Computed values

We ran HISS on a Ga dangling bond (backed by three N) with added O near the interface of SiO2 on the polar faces of Al0.25Ga0.75N (0.6 Å into the Al0.25Ga0.75N from interface 1, the metal face, (0001), of Al0.25Ga0.75N against SiO2) (remark: one site in one model; the site was built around H, so may be tight; a lower structure may be missing; the passivant also bonds to other atoms; not checked against measurements) and found that its energy change upon passivation, with atoms supplied by or released as O₂ molecules and the Fermi energy at the center of the Al₀.₂₅Ga₀.₇₅N bandgap (negative when exothermic) is -1.03 eV and its passivation reaction energy (negative if exothermic) from H2O, releasing H2 (Fermi level at mid-gap of Al0.25Ga0.75N) is 1.73 eV.

When a Si dangling bond (backed by three Si) with added O near the interface of HfO2 on Si(001) (0.7 Å into the Si from interface 2, the lower (001) face of Si against HfO2) is calculated with DFT (r2SCAN) (remark: one site in one model; the site was built around H, so may be tight; a lower structure may be missing; the passivant also bonds to other atoms; not checked against measurements), the defect passivation energy with chemical potentials set by O₂ molecules (Fermi energy at Si midgap, negative if exothermic) is -4.80 eV and the reaction energy for defect + H₂O → passivated defect + H₂ (negative if exothermic), Fermi level at midgap of Si is -2.31 eV.